First-principles data

[hybrid DFT (HSE06)] τ-MnAl (P4/mmm), +1% uniaxial strain along [100], other dimensions held: density of electronic states g(E) within roughly 0.2 eV on either side of the Fermi level = 0.345 states/eV per atom, spin polarization P close to the Fermi level = -42.61 %, maximum local spin moment = 3.940 Bohr magnetons [measured: unstrained MnAl (τ, P4/mmm): ordered moment 1.94 μB (for Mn)]
[hybrid DFT (HSE06)] hexagonal Lu2S (P63mc, hexagonal): density of electronic states g(E) within roughly 0.2 eV on either side of the Fermi level = 0.699 states/eV per atom
[DFT (LDA)] tetragonal Cu4Ni (I4/m, tetragonal), ε_biax = +2.4% in the (001) plane, all other strains zero: density of electronic states g(E) within roughly 0.2 eV on either side of the Fermi level = 0.446 states/eV per atom
[DFT (LDA)] tetragonal NiNb2Si2 (P4/mbm, tetragonal): density of electronic states g(E) within roughly 0.2 eV on either side of the Fermi level = 0.573 states/eV per atom
[DFT (r2SCAN)] beta-Ta2H (C222): density of electronic states g(E) within roughly 0.2 eV on either side of the Fermi level = 0.476 states/eV per atom, ⟨vF⟩ = 5.502 10⁵ m/s, ħω_p (directional average) = 5.927 eV, direction-averaged ρλ = 9.172 10⁻¹⁶ Ω m²
[DFT (LDA)] BaCaMg (I4mm): density of electronic states g(E) within roughly 0.2 eV on either side of the Fermi level = 1.070 states/eV per atom, ⟨vF⟩ = 3.237 10⁵ m/s
[DFT-PBEsol] tetragonal GaMoSb (I4mm, tetragonal): density of electronic states g(E) within roughly 0.2 eV on either side of the Fermi level = 0.207 states/eV per atom, ⟨vF⟩ = 3.384 10⁵ m/s, isotropic shear modulus μ (Hill approximation) = 117.1 GPa, polycrystalline Young's modulus (Hill) = 280.3 GPa, second-order elastic constant C11 = 278.8 GPa, second-order elastic constant C12 = 96.88 GPa
[DFT-PBEsol] tetragonal VTaGe (I4/mmm, tetragonal): density of electronic states g(E) within roughly 0.2 eV on either side of the Fermi level = 0.578 states/eV per atom, isotropic shear modulus μ (Hill approximation) = 74.24 GPa, polycrystalline Young's modulus (Hill) = 198.8 GPa, ħω_p (directional average) = 3.929 eV, intraband plasma frequency ωp (E ∥ ab) = 3.885 eV, intraband plasma energy for polarisation parallel to the c axis = 4.016 eV
[HISS+SOC] hexagonal W4SiC2P (P-6m2, hexagonal), at the lattice parameters of Nb4SiC2P: density of electronic states g(E) within roughly 0.2 eV on either side of the Fermi level = 0.422 states/eV per atom
[PBEsol+SOC] trigonal CuCo2Nb3 (P-3m1, trigonal): density of electronic states g(E) within roughly 0.2 eV on either side of the Fermi level = 0.865 states/eV per atom
[LDA+SOC] rhombohedral WB2 (tungsten diboride) (R-3m, rhombohedral): density of electronic states g(E) within roughly 0.2 eV on either side of the Fermi level = 0.302 states/eV per atom
[TPSS] Ti2AlN (P63/mmc), +2% uniaxial strain along [1-100], other dimensions held: density of electronic states g(E) within roughly 0.2 eV on either side of the Fermi level = 0.476 states/eV per atom
[DFT-PBEsol] orthorhombic VWTa2C4 (Amm2, orthorhombic): density of electronic states g(E) within roughly 0.2 eV on either side of the Fermi level = 0.707 states/eV per atom, isotropic shear modulus μ (Hill approximation) = 165.4 GPa, polycrystalline Young's modulus (Hill) = 423.0 GPa, Poisson's ratio (Hill) = 0.279, isotropic aggregate VP = 6.514 km s⁻¹, shear sound speed (polycrystalline) = 3.609 km s⁻¹
[DFT (r2SCAN)] HfCuRhIn (F-43m): density of electronic states g(E) within roughly 0.2 eV on either side of the Fermi level = 0.562 states/eV per atom, ⟨vF⟩ = 4.534 10⁵ m/s, ħω_p (directional average) = 4.382 eV, direction-averaged ρλ = 12.32 10⁻¹⁶ Ω m²
[vdW-DF] orthorhombic AlTa3C (Cmcm, orthorhombic): density of electronic states g(E) within roughly 0.2 eV on either side of the Fermi level = 0.371 states/eV per atom
[DFT (r2SCAN)] orthorhombic AlTiSi (Cmcm, orthorhombic): density of electronic states g(E) within roughly 0.2 eV on either side of the Fermi level = 0.395 states/eV per atom, ħω_p (directional average) = 4.462 eV, direction-averaged ρλ = 15.00 10⁻¹⁶ Ω m²